compound & symmetry & case & method & remark & Voronoi atomic spin population ρ [electrons] \\
\hline
4H-silicon carbide & - & nearest-neighbor P_Si–Fᵢ pair, 4H polytype, charge +1, spin 1/2, on the quasi-cubic site of Si, about C1 symmetry, nucleus: P with 4 C at 1.77 to 1.84 Å, part of the defect, 1.77 Å from the atom with the most spin & r²SCAN on HSE06 geometries & this charge is never the stable one & 0.008 \\
monoclinic HfO2 & P21/c & F on O's site next to Sn on Hf's site, charge 0, spin 1/2, on the O site with 3 Hf at a mean 2.08 Å, about C1 symmetry, nucleus: Sn with 5 O at 2.05 to 2.32 Å and 1 F at 2.34 Å, part of the defect and with the most spin & DD-PBE0 on HSE06 geometries & this charge is never the stable one & 0.415 \\